Simulation summary

DFT (r2SCAN) run on AgPbMgF5 in Pbcn finished: static dielectric constant ε0 = 24.1
r2SCAN+rVV10 run on CsZnScS3 in Cmcm finished: static dielectric constant ε0 = 12.2
r2SCAN+rVV10 run on InGaS2 in P-1 finished: static dielectric constant ε0 = 12.1
r2SCAN+rVV10 run on Ba2IrNbO6 in Fm-3m finished: static dielectric constant ε0 = 20.9
DFT (PBEsol) run on Cu2BeF6 in Pnma finished: static dielectric constant ε0 = 6.6
r2SCAN+rVV10 run on Rb2Te2 in P-62m finished: static dielectric constant ε0 = 5.8
DFT (r2SCAN) run on HgCd(SCN)4 in I-4 finished: static dielectric constant ε0 = 6.7
DFT-LDA run on LiTlSe in P4/nmm finished: static dielectric constant ε0 = 30.5
DFT (r2SCAN) run on NaBeBO3 in P6_3/m finished: static dielectric constant ε0 = 5.0
r2SCAN+rVV10 run on Na2B2Se7 in C2/c finished: static dielectric constant ε0 = 10.6
r2SCAN+rVV10 run on Rb2GeI2Br2 in Fmm2 finished: static dielectric constant ε0 = 27.4
DFT (r2SCAN) run on RbBi2F7 in Cmcm finished: static dielectric constant ε0 = 15.3